Computed values

## bare monoclinic HfO2(-111), surface Hf atom (bonded to 6 O, and to F of the adsorbate; 1.4 Å below the adsorbate-free surface's top heavy atom; one of 2 alike) beside intact adsorbed SiF4, coverage 0.76 per nm²
r2SCAN on r2SCAN+rVV10 geometries results
remark: at best metastable, as a reacted form is lower
initial-state Bader charge of Hf (no core hole): 2.65 e
Bader charge of Hf with the core hole (hole charge included): 2.80 e
highest minus lowest initial-state Hf 4f7/2 core-level shift (CLS) among like atoms: 0.11 eV

## SiH3CH3 adsorbed on Si-terminated CoSi2(111) precovered with 6.3 CH2CHCH2 per nm², 1.12 nm² cell
RPBE//rev-vdW-DF2 results
remark: the same calculation in rev-vdW-DF2 missed its lab check on clean surfaces; the surface itself rearranges; the search may have missed a lower arrangement of the layer
E_ads (negative if bound): 0.14 eV
ΔΔE_ads vs. clean surface (positive = weaker binding): 0.00 eV

## (111) face of bare iridium, ordered monolayer of the phosphonic acid C12H24F3O3P (R-PO(OH)2 → RPO3H* + ½ H2, R = 12,12,12-trifluorododecyl), 3.14 molecules/nm², 1 per cell
BEEF-vdW on rev-vdW-DF2 geometries results
remark: this kind of calculation missed its lab check; such changes were mostly too negative
work function change upon coating: -1.12 eV

## amorphous GaZnO_x (Ga/Zn = 5/1), Zn atom (bonded to 4 O; 3.45 Å from the defect) at an O vacancy (charge 0; the missing O was bonded to 2 Ga and 1 Zn; nearest metals Ga at 1.3 Å, Zn at 1.8 Å, Ga at 2.4 Å, Ga at 2.9 Å and Zn at 3.5 Å)
HSE06 on r2SCAN geometries results
remark: such values missed their lab check; a learned potential made the glass
⁶⁷Zn quadrupole coupling C_Q (eQV_zz/h): 10.3 MHz

## Cl diffusion along the coincidence interface of Rh(111) with two sheets of graphene, 13:16 coincidence cell, 13.9° rotation, graphene strained -1.6% and -1.6%
rev-vdW-DF2 results
remark: the same calculation in r2SCAN missed its lab check; an idealized interface
energy of substitutional Cl relative to the lowest-energy Cl configuration there: 0.08 eV
relative energy of the substitutional Cl–vacancy pair on Rh sites, referenced to the most stable Cl state there: 0.63 eV
energy of the Cl interstitial/interstitialcy relative to the lowest-energy Cl configuration there: 0.00 eV

## a single Nb adatom on α-cristobalite SiO2(101) with 4.9 F per nm², unreacted with the surface
PBEsol results
remark: the same calculation in r2SCAN+rVV10 missed its lab check; rests on an intact structure that is metastable against reacting with the surface; the program warned about an electronic state
E_b = E_slab + E_atom − E_slab+atom: 0.41 eV

## ordered Hf₀.₅Zr₀.₅O₂ (space group Pc, #7), (Y_Hf–Ti_Hf) defect complex, polar orthorhombic phase, Hf and Zr in alternate (001) planes, charge 0, spin 1/2, about C1 symmetry, nucleus: Zr with 7 O at 2.03 to 2.29 Å, 2.27 Å from the atom with the most spin
PBEsol on HSE06 geometries results
remark: not checked against measurements; a lower, rearranged state exists
C_Q(⁹¹Zr): -32.9 MHz

## (-111)-oriented monoclinic ZrO₂ after surface hydroxylation (4.5 × 10¹⁴ OH/cm² in bridging sites), C atom (in C11H19O2; bonded to 4 C; one of 2 alike) of reacted 2,2,6,6-tetramethyl-3,5-heptanedione (enol) (split into C11H19O2 (on Zr) and H (on O)), 0.56 nm⁻² coverage
PBEsol ΔSCF on r2SCAN+rVV10 geometries results
remark: not checked against measurements; other products may be lower
core-level C 1s binding-energy shift (relative to C bonded to 4 C in gaseous Hthd, a mean over 2 such atoms): -0.73 eV